Computed values

We ran DFT-PBEsol on tetragonal Sr2CaBN3 [P4/mmm] and found that its electron effective mass m* is 0.29 m_0. We ran DFT-PBEsol on trigonal LuHfNbO6 [P-31c] and found that its electron effective mass m* is 1.28 m_0.